vdW-DF-cx predicts that the (10$\bar{1}$0) surface of Ti$_3$IrCo$_2$ [P$\bar{3}$m1, trigonal] (3.7-Å-thick slab) (remark: doubtful: it includes the strain energy of another functional's geometry) has a surface energy of 2.8 J/m2.
PET-OMAD-S (machine-learned potential) gives the (11$\bar{2}$0) surface of ScZrN$_2$ [R$\bar{3}$m, rhombohedral] (8.0-Å-thick slab) a surface energy of 3.0 J/m2.
r²SCAN+D3(BJ) predicts that neutral antisite Ag on the Au sublattice (next to 6 Ag, 4 Au and 2 Ga) in Au$_5$Ag$_6$Ga [C2/m, monoclinic] (supercell of 36 atoms) has a density of states within about 0.4 eV of the Fermi level of 0.270 states/eV per atom.
PET-OMat-S (machine-learned potential) predicts that Hf8Co4SnSb3 [Cm] has a bulk modulus of 116 GPa.
HSE06+D3(BJ) gives a freestanding sheet of Hf$_3$Zr$_2$S$_6$Te$_4$ [Cm, monoclinic] (2 layers thick) a computed band gap of 0.0 eV.
r2SCAN gives TaV4Si [Cmmm] a density of states within about 0.4 eV of the Fermi level of 0.970 states/eV per atom and an energy of mixing from V5Si and Ta5Si in the Cmmm structure of 70.11 meV/atom.
PBEsol predicts that Hf$_5$C$_4$N [C2/m, monoclinic] has a density of states within about 0.2 eV of the Fermi level of 0.158 states/eV per atom.
rVV10 gives ordered SnS$_{1.5}$Te$_{0.5}$ [Pm, monoclinic] a density of states within about 0.4 eV of the Fermi level of 0.245 states/eV per atom.
HSEsol gives ZrSHBr [R3m] a computed band gap of 2.7 eV.
PBEsol+DMFT gives Cl substituting for O (next to 2 Ru) in layered perovskite Sr2RuO4 [I4/mmm] (12.5% Cl) a largest lasting moment of a d shell in the paramagnet of 0.471 μB and a largest instantaneous moment of a d shell of 1.484 μB.
HSE06 gives ordered CdS$_{0.5}$Se$_{0.5}$ [I$\bar{4}$2d, tetragonal] a shear modulus (Hill average) of 17.46 GPa, a Young's modulus (Hill average) of 47.39 GPa, an elastic constant C11 of 68.17 GPa, an elastic constant C12 of 48.70 GPa, an elastic constant C13 of 48.64 GPa and an elastic constant C33 of 68.98 GPa.
r2SCAN gives a P-on-S substitution in Pb$_4$SnSSe$_4$ [R3m, rhombohedral] (sublattice concentration 1/4) a lattice constant a of 4.296 Å, a lattice constant c of 52.98 Å, a mean distance from the doped site to its 6 nearest neighbours of 2.894 Å and a change in volume per atom of -0.776 %.
PBEsol gives the (110) surface of Sr4RhAg2 [C2/m] (4.4 Å film) a surface energy of 0.6 J/m2.
SevenNet-0 (machine-learned potential) predicts that neutral antisite As on the In sublattice (site 4 of 7) in In$_7$P$_4$As$_3$ [Cm, monoclinic] (vs. pure elements, 42 atoms/cell) has a formation energy of 0.9 eV.
SevenNet-0 (machine-learned potential) predicts that an In-on-Mg substitution in MgLa$_2$GeO$_6$ [R$\bar{3}$, rhombohedral] (sublattice concentration 1/4) has a substitution energy of 4.5 eV.
DD-r²SCANH predicts that a P-on-S substitution (site 6 of 8) in TiSn$_3$S$_8$ [P3m1, trigonal] (sublattice concentration 1/24) has a computed gap between filled and empty levels of 0.000 eV.